DFT results

With r2SCAN+U+rVV10 shifted to the HSE06 gap, we obtain for Fe2InBr6Cl2 [P1] an index of refraction at 589 nm along a principal axis tilted 56° from b of 2.11, a refractive index at 589 nm in a direction 26° from the a axis of 2.15 and a n (λ = 589 nm, E at 20° to c) of 2.20. With r2SCAN shifted to the HSE06 gap, we obtain for Cs2Sr2PuO6 [C2/m] a n (λ = 589 nm, E at 10° to c) of 1.83, a refractive index at 589 nm in a direction 28° from the a axis of 1.89 and an index of refraction at 589 nm along a principal axis tilted 27° from b of 1.91. Calculations on AgNiSbS3 [P212121] with r2SCAN shifted to the HSE06 gap yield an index of refraction for a-polarized light (589 nm) of 3.81, a refractive index at 589 nm for light polarized along b of 4.52 and a refractive index along the c axis at 589 nm of 4.69. Calculations on Rb3Bi2Cl6F3 [P-3m1] with r2SCAN shifted to the HSE06 gap+SOC yield a n_o(589 nm) of 1.89 and a refractive index along the c axis at 589 nm of 1.87. With r2SCAN shifted to the HSE06 gap, we obtain for K3Sb2(NO3)2F7 [C2/m] an index of refraction for a-polarized light (589 nm) of 1.53, a refractive index along the c axis at 589 nm of 1.67 and a refractive index at 589 nm for light polarized along b of 1.72. Calculations on Rb4VF6 [R-3c] with r2SCAN+U shifted to the HSE06 gap yield a n_o(589 nm) of 1.48 and a refractive index along the c axis at 589 nm of 1.49. Calculations on OsBr6Cl2 [P21/c] with r2SCAN+rVV10 shifted to the HSE06 gap yield a refractive index at 589 nm for light polarized along b of 2.22, a refractive index at 589 nm in a direction 21° from the a axis of 2.37 and a n (λ = 589 nm, E at 38° to c) of 3.42. Calculations on CsDy(SeO4)2 [P-3] with r2SCAN shifted to the HSE06 gap yield a n_o(589 nm) of 1.62 and a refractive index along the c axis at 589 nm of 1.64. With r2SCAN shifted to the HSE06 gap, we obtain for Be2TeSe [P-4m2] a n_o(589 nm) of 2.61 and a refractive index along the c axis at 589 nm of 2.62. With r2SCAN+rVV10 shifted to the HSE06 gap, we obtain for KAcTe2 [R-3m] a n_o(589 nm) of 2.60 and a refractive index along the c axis at 589 nm of 2.42. With r2SCAN+rVV10 shifted to the HSE06 gap, we obtain for C6H7NO2 [P-1] an index of refraction at 589 nm for light polarized almost perpendicular to the ac-plane of 1.54, a refractive index at 589 nm in a direction 14° from the a axis of 1.84 and a n (λ = 589 nm, E at 9° to c) of 1.85. With r2SCAN+rVV10 shifted to the HSE06 gap, we obtain for C38H30Cl2O2P2Ru [P-1] a n (λ = 589 nm, E at 33° to c) of 1.82, an index of refraction at 589 nm along a principal axis tilted 48° from b of 1.86 and a refractive index at 589 nm in a direction 40° from the a axis of 1.97. With r2SCAN shifted to the HSE06 gap, we obtain for Cs2PbTa6Cl18 [R-3] a n_o(589 nm) of 3.93 and a refractive index along the c axis at 589 nm of 4.08. With r2SCAN+rVV10 shifted to the HSE06 gap, we obtain for CsRbAuAs [P21/m] a refractive index at 589 nm in a direction 30° from the a axis of 2.57, a n (λ = 589 nm, E at 48° to c) of 3.39 and a refractive index at 589 nm for light polarized along b of 3.56. Calculations on Cs2PtSb2 [Cmcm] with r2SCAN+rVV10 shifted to the HSE06 gap yield an index of refraction for a-polarized light (589 nm) of 2.58, a refractive index at 589 nm for light polarized along b of 3.02 and a refractive index along the c axis at 589 nm of 3.74. With r2SCAN shifted to the HSE06 gap, we obtain for PbAl2Sb2O7 [R32] a n_o(589 nm) of 2.03 and a refractive index along the c axis at 589 nm of 1.94.